DFT results

w-Al₀.₆₇Sc₀.₃₃N:La with La at 16.7% of cation sites, (0001) growth plane, -1% biaxial strain, disorder represented by a single quasi-random Al₂₄Sc₁₆La₈N₄₈ supercell | r2SCAN+rVV10 | mean Born effective charge of N, ⊥ c: -3.02 e | mean Z*zz of N (z ∥ c): -3.13 e
GaN (wurtzite), Li content 8.33% and Nb content 8.33% of cation sites, stress-free, Ga₄₀Li₄Nb₄N₄₈ SQS supercell, one configuration | r2SCAN+rVV10 | mean Born effective charge of N, ⊥ c: -2.68 e | mean Z*zz of N (z ∥ c): -2.87 e
AlN (wurtzite), Zn content 12.5% and Mo content 4.17% of cation sites, stress-free, Al₄₀Zn₆Mo₂N₄₈ SQS supercell, one configuration | r2SCAN+rVV10 (remark: the gap is narrow, which makes responses unsure) | mean Born effective charge of N, ⊥ c: -2.54 e | mean Z*zz of N (z ∥ c): -2.74 e
w-Al₀.₈₃Sc₀.₁₇N:Gd with Gd at 12.5% of cation sites, stress-free, Al₃₄Sc₈Gd₆N₄₈ SQS supercell, one configuration | r2SCAN+rVV10 | mean Born effective charge of N, ⊥ c: -2.76 e | mean Z*zz of N (z ∥ c): -2.93 e
w-Al₀.₇₅Sc₀.₂₅N:Y with Y at 8.33% of cation sites, (0001) growth plane, -3% biaxial strain, disorder represented by a single quasi-random Al₃₂Sc₁₂Y₄N₄₈ supercell | r2SCAN+rVV10 | mean Born effective charge of N, ⊥ c: -2.78 e | mean Z*zz of N (z ∥ c): -2.88 e
AlN (wurtzite), Zn content 25% and Sn content 25% of cation sites, stress-free, Al₂₄Zn₁₂Sn₁₂N₄₈ SQS supercell, one configuration | r2SCAN+rVV10 | mean Born effective charge of N, ⊥ c: -2.60 e | mean Z*zz of N (z ∥ c): -2.74 e
w-Al₀.₇₅Sc₀.₂₅N:Y with Y at 16.7% of cation sites, (0001) growth plane, +2% biaxial strain, disorder represented by a single quasi-random Al₂₈Sc₁₂Y₈N₄₈ supercell | r2SCAN+rVV10 | mean Born effective charge of N, ⊥ c: -2.83 e | mean Z*zz of N (z ∥ c): -3.04 e
wurtzite AlN with Sr on 8.33% of the cation sites and Ge on 8.33% of the cation sites, stress-free, one quasi-random Al40Sr4Ge4N48 cell | r2SCAN+rVV10 | mean Born effective charge of N, ⊥ c: -2.58 e | mean Z*zz of N (z ∥ c): -2.72 e
GaN (wurtzite), Ca content 16.7% and Ti content 16.7% of cation sites, (0001) growth plane, +2% biaxial strain, disorder represented by a single quasi-random Ga₃₂Ca₈Ti₈N₄₈ supercell | r2SCAN+rVV10 | mean Born effective charge of N, ⊥ c: -2.80 e | mean Z*zz of N (z ∥ c): -2.93 e
wurtzite AlN with Ga on 12.5% of the cation sites and La on 12.5% of the cation sites, stress-free, one quasi-random Al36Ga6La6N48 cell | r2SCAN+rVV10 | mean Born effective charge of N, ⊥ c: -2.76 e | mean Z*zz of N (z ∥ c): -2.89 e
AlN (wurtzite), Mg content 8.33% and Zr content 8.33% of cation sites, (0001) growth plane, -2% biaxial strain, disorder represented by a single quasi-random Al₄₀Mg₄Zr₄N₄₈ supercell | r2SCAN+rVV10 | mean Born effective charge of N, ⊥ c: -2.61 e | mean Z*zz of N (z ∥ c): -2.77 e
w-Al₀.₆₇Sc₀.₃₃N:Lu with Lu at 4.17% of cation sites, stress-free, Al₃₀Sc₁₆Lu₂N₄₈ SQS supercell, one configuration | r2SCAN+rVV10 | mean Born effective charge of N, ⊥ c: -2.78 e | mean Z*zz of N (z ∥ c): -2.94 e
GaN (wurtzite), Ca content 8.33% and Ti content 8.33% of cation sites, (0001) growth plane, +2% biaxial strain, disorder represented by a single quasi-random Ga₄₀Ca₄Ti₄N₄₈ supercell | r2SCAN+rVV10 | mean Born effective charge of N, ⊥ c: -2.74 e | mean Z*zz of N (z ∥ c): -2.90 e
AlN (wurtzite), Ca content 16.7% and Hf content 16.7% of cation sites, (0001) growth plane, -3% biaxial strain, disorder represented by a single quasi-random Al₃₂Ca₈Hf₈N₄₈ supercell | r2SCAN+rVV10 | mean Born effective charge of N, ⊥ c: -2.70 e | mean Z*zz of N (z ∥ c): -2.80 e
wurtzite Al0.75Sc0.25N with Hf on 2.08% of the cation sites and C on 2.08% of the anion sites, stress-free, one quasi-random Al35Sc12HfCN47 cell | r2SCAN+rVV10 | mean Born effective charge of N, ⊥ c: -2.73 e | mean Z*zz of N (z ∥ c): -2.89 e | mean Born effective charge of C, ⊥ c: -2.45 e | mean Z*zz of C (z ∥ c): -3.72 e
AlN (wurtzite), Mg content 16.7% and Ti content 16.7% of cation sites, (0001) growth plane, -2% biaxial strain, disorder represented by a single quasi-random Al₃₂Mg₈Ti₈N₄₈ supercell | r2SCAN+rVV10 | mean Born effective charge of N, ⊥ c: -2.64 e | mean Z*zz of N (z ∥ c): -2.78 e